Simulation summary

Fm-3m Co (110)/Fd-3m Mg2GeO4 (110)
functional: r²SCAN+rVV10
remark: this method failed a lab check: work of separation
work of separation W_sep: 2.40 J m-2

Pm-3n Mo3Ga (100)/P-6m2 MoP (10-10)
functional: r²SCAN+rVV10
work of separation W_sep: 3.63 J m-2
shortest nearest-neighbour distance across the interface: 2.35 Å
contact potential difference (CPD): -0.71 eV

Pm-3m ScAl3(110) on F-43m GaAs(110)
functional: r²SCAN+rVV10
remark: this method failed a lab check: work of separation
work of separation W_sep: 1.82 J m-2

P63/mmc Tb (10-11)/Pnma Ca3SiO (001)
functional: r²SCAN+rVV10
remark: this method failed a lab check: work of separation
work of separation W_sep: 1.20 J m-2

Aea2 Si2CN4 (100)/P3221 SiO2 (01-11)
functional: r²SCAN+rVV10
work of separation W_sep: 2.50 J m-2
shortest nearest-neighbour distance across the interface: 1.61 Å
interface dipole: 0.47 eV

Pmc21 AlInN2(010) [wurtzite (10-10)] on R-3c Al2O3(01-12)
functional: r²SCAN+rVV10
work of separation W_sep: 1.27 J m-2
shortest nearest-neighbour distance across the interface: 2.02 Å
interface dipole: -0.46 eV

F-43m BN (100)/Pm-3m KNiF3 (100)
functional: r²SCAN+rVV10
work of separation W_sep: 2.27 J m-2
shortest nearest-neighbour distance across the interface: 1.37 Å
interface dipole: 0.29 eV

I4/mmm Ba2ZrS4 (001)/I4/mmm CaO2 (001)
functional: r²SCAN+rVV10
work of separation W_sep: 0.55 J m-2
shortest nearest-neighbour distance across the interface: 2.66 Å
interface dipole: -0.23 eV

P21 HfZrO4 (001) [ferroelectric hafnia (100)]/Immm K2PtS2 (001)
functional: r²SCAN+rVV10
work of separation W_sep: 0.40 J m-2
shortest nearest-neighbour distance across the interface: 2.77 Å
interface dipole: 1.47 eV

F-43m BeTe(110) on I-42d CuInSe2(110)
functional: r²SCAN+rVV10
ideal work of separation: 1.14 J m-2
smallest atom-to-atom distance between the two slabs: 2.21 Å
interface dipole: -0.01 eV

P-4m2 InGaP2(100) [zincblende (110)] on I-42d AgInS2(110)
functional: r²SCAN+rVV10
ideal work of separation: 1.47 J m-2
smallest atom-to-atom distance between the two slabs: 2.32 Å
interface dipole: -0.07 eV

P63/mmc C (0001)/I4/mmm TiAl3 (112)
functional: r²SCAN+rVV10
work of separation W_sep: 0.36 J m-2
shortest nearest-neighbour distance across the interface: 3.58 Å
contact potential difference (CPD): 0.06 eV